Calculated properties

| compound | symmetry | system | theory | remark | ΔE relative to the Pmm2 configuration [meV atom⁻¹] |
|---|---|---|---|---|---|
| Al3As2InP2 | No. 24 | - | DFT-PBEsol | - | -4.493 |
| Pb4SSe3 | No. 139 | - | DFT-r2SCAN | doubtful: the cells may differ in a second way, such as a distortion that only some of them made, so their differences needn't come from the stated change | 0.434 |
| MoO6W | No. 63 | Cmcm site ordering, fraction of unlike pairs = 67% | DFT-r2SCAN | doubtful: it includes the strain energy of another functional's geometry | 1.876 |
| GeO6Pb2Zr | No. 38 | Amm2 site ordering, fraction of unlike pairs = 50% | LAK | doubtful: it includes the strain energy of another functional's geometry | 15.01 |
| HfO6Pb2Sn | No. 107 | - | HSE03 | doubtful: it includes the strain energy of another functional's geometry | -9.236 |
| Mo2S3Se | No. 11 | - | rVV10 | doubtful: it includes the strain energy of another functional's geometry | -0.630 |
| S3SeW2 | No. 10 | - | PET-OMat-S+D3(BJ) (machine-learned potential) | - | -2.298 |
| CdSeTeZn | No. 6 | - | DFT-PBE | - | 4.488 |
| TaNbN2 | P-6m2 | - | DFT (LDA) | doubtful: it includes the strain energy of another functional's geometry | 1.759 |
| double perovskite ScBa2TaO6 | Fm-3m | P4/mmm order with 100% unlike pairs | DFT-HSE06 | doubtful: it includes the strain energy of another functional's geometry | -65.00 |
| Pb4SSeTe2 | No. 5 | - | DFT-HSE06 | doubtful: it includes the strain energy of another functional's geometry | 2.658 |
| Mo3N2W | No. 115 | P-4m2 site ordering, fraction of unlike pairs = 33% | PET-OMAD-S (machine-learned potential) | - | 2.689 |
| CrGaMn2N | No. 123 | P4/mmm site ordering, fraction of unlike pairs = 33% | PW91 | doubtful: it includes the strain energy of another functional's geometry | -1.121 |
| Mg4SSeTe2 | Pm | - | DFT (LDA) | - | -14.28 |
| AlBiGaP | No. 1 | - | DFT-HSE06 | doubtful: it includes the strain energy of another functional's geometry | 6.129 |
| O6Pb2SnZr | No. 42 | - | DFT-PBE | - | -13.27 |
| AsGaInSb | No. 6 | - | PET-OMat-S (machine-learned potential) | - | 3.057 |